Simulation summary

A vacancy–H defect pair (V_{Zn}–Hᵢ) in wurtzite zinc oxide [P6₃mc] (net spin 2 μB at charge +1 and 1 μB at charge 0) was studied in HISS (remark: such barriers missed their lab check, and real ones can be far lower), where its Marcus capture barrier (electron capture at charge +1) equals 0.66 eV, its classical capture barrier from the configuration-coordinate curves (hole capture at charge 0) equals 0.01 eV and its Marcus capture barrier (hole capture at charge 0) equals 0.02 eV. A Mg–vacancy defect pair (Mg_{Si}–V_{Si}) in 4H-silicon carbide (on the quasi-cubic site of Si and the quasi-cubic site of Si, net spin 1 μB at charge -1 and 2 μB at charge -2, in a metastable form at charge -2) was studied in DD-r²SCAN (remark: the same atoms are lower as another defect; may be a broken-symmetry spin state; the spin is unsure; the pair isn't bound at some charges; one vibration describes it poorly; such barriers missed their lab check, and real ones can be far lower), where its Marcus capture barrier (electron capture at charge -1) equals 0.70 eV and its Marcus capture barrier (hole capture at charge -2) equals 0.40 eV. A vacancy–F defect pair (V_{Ga}–Fᵢ) in wurtzite gallium nitride [P6₃mc] (net spin 0 μB at charge -2 and 1 μB at charge -3) was studied in HSE06 (remark: a lower electronic state was found; one charge is never the lowest (negative U); one vibration describes it poorly; from an extrapolated curve; such barriers missed their lab check, and real ones can be far lower), where its Marcus capture barrier (electron capture at charge -2) equals 0.69 eV. A Te–O defect pair (Te_{Si}–Oᵢ) in diamond cubic silicon [Fd-3m] (net spin 1 μB at charge +1 and 0 μB at charge 0) was studied in DD-r²SCAN (remark: depends on the cell's size; such barriers missed their lab check, and real ones can be far lower), where its Marcus capture barrier (electron capture at charge +1) equals 0.31 eV. Sn on In's site next to a vacancy of In in bixbyite In2O3 [Ia-3] (on the In site with 6 O neighbours at a mean 2.18 Å and the In site with 6 O neighbours at a mean 2.19 Å, net spin 1 μB at charge -1 and 0 μB at charge -2, in a metastable form at charge -2) was studied in HISS (remark: one charge is never the lowest (negative U); the host also self-traps holes; such barriers missed their lab check, and real ones can be far lower), where its Marcus capture barrier (hole capture at charge -2) equals 0.16 eV. Within r2SCAN, Ni on La's site in hexagonal La2O3 [P-3m1] (net spin 3 μB at charge 0 and 2 μB at charge -1) (remark: the carrier changes its orbital on the way; the host also self-traps holes; such barriers missed their lab check, and real ones can be far lower) is found to have a Marcus capture barrier (hole capture at charge -1) of 0.02 eV. Within DD-r²SCAN, Sn on Zn's site in zinc-blende ZnSe [F-43m] (net spin 0 μB at charge +2 and 1 μB at charge +1) (remark: such barriers missed their lab check, and real ones can be far lower) is found to have a Marcus capture barrier (electron capture at charge +2) of 0.37 eV, a classical capture barrier from the configuration-coordinate curves (hole capture at charge +1) of 0.41 eV and a Marcus capture barrier (hole capture at charge +1) of 0.28 eV. A B–N defect pair (B_{Ge}–N_{Ge}) in diamond-cubic germanium (net spin 0 μB at charge 0 and 1 μB at charge -1) was studied in HISS (remark: the pair isn't bound at some charges; such barriers missed their lab check, and real ones can be far lower), where its Marcus capture barrier (electron capture at charge 0) equals 0.10 eV and its Marcus capture barrier (hole capture at charge -1) equals 1.24 eV.